Computed values

Crystal & Space group & Functional & Formation energy per atom [eV atom⁻¹] \\
\hline
ZnSb2O4 & P42/mbc & r2SCAN+rVV10 & -1.52 \\
scheelite-type sodium neodymium double tungstate & No. 82 & r²SCAN & -2.73 \\